Computed values

* Lu<sub>4</sub>AlNbO<sub>10</sub> (Cc), +4.5% biaxial strain in the (001) plane: PBE (remark: doubtful) hole eff. mass (directional harmonic avg.) 8.174 m0, energy relative to the unstrained structure 23.40 meV/atom
* Ge<sub>3</sub>Si<sub>7</sub> (R3m): RPBE hole eff. mass (directional harmonic avg.) 0.173 m0
* Ga<sub>5</sub>P<sub>2</sub>As<sub>3</sub> (I-4m2): vdW-DF-C09 hole eff. mass (directional harmonic avg.) 0.101 m0
* AgAl<sub>5</sub>S<sub>8</sub> (F-43m): PBE hole eff. mass (directional harmonic avg.) 1.062 m0